Simulation summary

compound  space group  method  theoretical band gap [eV]
rhombohedral BaNa4Sb2  R-3m  evGW@r²SCAN  1.64